{"compound": "Si vacancy on Si/Ti-terminated C54 TiSi2(100)", "system": "ideal cut, with a the shortest axis and c the longest", "method": "RPBE", "remark": "not checked against measurements; its lowest form is Si vacancy plus Si on Ti's site plus Ti on Si's site; may depend on the cell's size; may not be converged with the cell's size; this ideal face wouldn't be stable in equilibrium", "effective formation energy, measured from the perfectly stoichiometric bulk crystal at 300 °C [eV]": -0.63}
{"compound": "Si_ad on Si-terminated C11b WSi2(112)", "system": "top atoms shifted to the lowest form found in the cut's own cell", "method": "r²SCAN", "remark": "not checked against measurements; this form of the face wouldn't be stable in equilibrium; may not be converged with the cell's size", "effective formation energy, measured from the perfectly stoichiometric bulk crystal at 300 °C [eV]": 0.08}
{"compound": "V_Mo at the Mo/Si-terminated C11b MoSi2(110) surface", "system": "ideal cut", "method": "r²SCAN", "remark": "not checked against measurements; uses lower magnetic states in which it wasn't relaxed; this ideal face wouldn't be stable in equilibrium; may not be converged with the cell's size", "effective formation energy, measured from the perfectly stoichiometric bulk crystal at 300 °C [eV]": -0.01}